{"formula": "intermetallic Cd3Sn", "sg": "P4/mmm", "case": "cell parameters taken from In3Sn", "xc": "HSE06", "calculated VBM–CBM gap [eV]": 0.00}
{"formula": "cadmium mercury zinc sulfide CdHg2ZnS4", "sg": "Cm", "xc": "SOGGA11-X", "calculated VBM–CBM gap [eV]": 3.09}
{"formula": "Ag2HgGeS2Te2", "sg": "C2", "case": "ε_[010] = -4.5%, uniaxial", "xc": "HSE06", "calculated VBM–CBM gap [eV]": 0.74}
{"formula": "intermetallic NiAu2CuSn2", "sg": "Immm", "case": "ε_[001] = +2.25%, uniaxial", "xc": "HSE06", "calculated VBM–CBM gap [eV]": 0.00}
{"formula": "Nb3W5", "sg": "Pmm2", "xc": "HSE06", "calculated VBM–CBM gap [eV]": 0.00}
{"formula": "calcium scandium gallium oxide Ca4ScGa5O13", "sg": "I-4", "xc": "HSE06", "calculated VBM–CBM gap [eV]": 4.87}
{"formula": "indium aluminum nitride InAl5N6", "sg": "P31m", "xc": "HSE06", "calculated VBM–CBM gap [eV]": 4.39}
{"formula": "GaSiCN", "sg": "P3m1", "case": "cell parameters taken from AlSiCN", "xc": "sX-LDA", "calculated VBM–CBM gap [eV]": 4.01}
{"formula": "SiBr4", "sg": "I-42m", "case": "under an applied pressure of 2 GPa", "xc": "GW (G0W0@PBEsol)", "calculated VBM–CBM gap [eV]": 6.43}
{"formula": "GaAl4N5", "sg": "Immm", "case": "at 6 GPa", "xc": "HSE06", "calculated VBM–CBM gap [eV]": 4.74}
{"formula": "strontium lanthanum tantalum oxide Sr2LaTaO6", "sg": "C2/m", "case": "cell parameters taken from Ba2LaTaO6", "xc": "HSE06", "calculated VBM–CBM gap [eV]": 5.05}
{"formula": "intermetallic ScLaPt2Al2", "sg": "P-3m1", "case": "under an applied pressure of 12 GPa", "xc": "HISS", "calculated VBM–CBM gap [eV]": 0.00}
{"formula": "Sr2GeO4", "sg": "Ama2", "xc": "HSE06", "calculated VBM–CBM gap [eV]": 4.97}
{"formula": "tetradymite-type Bi2Te2Se", "case": "ε_[1-100] = -1.5%, uniaxial", "xc": "PBE0", "calculated VBM–CBM gap [eV]": 1.24, "measured": "unstrained Bi2Te2Se (R-3m): band gap 0.3 eV"}
{"formula": "cesium yttrium cadmium bromide CsYCdBr6", "sg": "P312", "xc": "HSE06", "calculated VBM–CBM gap [eV]": 4.57}
{"formula": "GeO2", "sg": "I4_1/amd", "xc": "AM05", "calculated VBM–CBM gap [eV]": 2.45, "measured": "GeO2 (rutile, P42/mnm): band gap 4.68 eV"}
{"formula": "strontium gallium indium sulfide SrGaInS4", "sg": "P4/nbm", "xc": "r2SCAN+D3(BJ)-ATM+SOC", "calculated VBM–CBM gap [eV]": 2.75}
{"formula": "intermetallic VPd7", "sg": "I4/mmm", "case": "+2% strain along the [110] axis, no transverse cell relaxation", "xc": "TASK", "calculated VBM–CBM gap [eV]": 0.00}
{"formula": "Sr4GeTeI2", "sg": "P2/m", "xc": "LDA", "calculated VBM–CBM gap [eV]": 0.15}
{"formula": "indium gallium aluminum phosphide InGaAl2P4", "sg": "Amm2", "case": "(001) biaxial strain, ε = +1%", "xc": "HSEsol", "calculated VBM–CBM gap [eV]": 2.09}
{"formula": "niobium vanadium oxide Nb3VO10", "sg": "Pm", "xc": "OFR2", "calculated VBM–CBM gap [eV]": 1.76}
{"formula": "CdSiP2 chalcopyrite", "case": "ε_[100] = +1.5%, uniaxial", "xc": "HSE06", "calculated VBM–CBM gap [eV]": 1.96, "measured": "unstrained CdSiP2 (I-42d): band gap 2.2 eV"}
{"formula": "BaBO3", "sg": "P1", "xc": "PBEsol", "calculated VBM–CBM gap [eV]": 3.71}
{"formula": "Ag2CuAl3", "sg": "Cmmm", "case": "on the lattice of Ru2CuAl3", "xc": "LDA", "calculated VBM–CBM gap [eV]": 0.00}